{"compound": "intermetallic NiCu2Pt", "space_group": "P4/mmm", "system": "on the lattice of NiCu2In", "method": "r2SCAN-L", "DOS near EF (about ±0.2 eV) [states/eV per atom]": 1.250, "⟨vF⟩ [10⁵ m/s]": 2.692, "max. atomic spin moment ms [μ_B]": 0.022}
{"compound": "Ag2AuCoO4 (silver gold cobalt oxide)", "space_group": "Pm", "method": "PBEsol", "calculated density [g/cm^3]": 7.836, "average nearest-neighbour interatomic distance [Å]": 1.988, "lattice parameter b [Å]": 5.718, "lattice constant c [Å]": 5.694, "β angle of the conventional unit cell [degrees]": 108.8, "mean bond length between the Ag site and its 6 nearest neighbours [Å]": 2.476}
{"compound": "intermetallic NiAgCu3", "space_group": "R3m", "method": "r²SCAN", "DOS near EF (about ±0.2 eV) [states/eV per atom]": 0.445, "spin polarisation near the Fermi level [%]": -27.38, "max. atomic spin moment ms [μ_B]": 0.445}
{"compound": "SrAl2S4 (strontium aluminum sulfide)", "space_group": "I422", "method": "SG4", "compression modulus [GPa]": 39}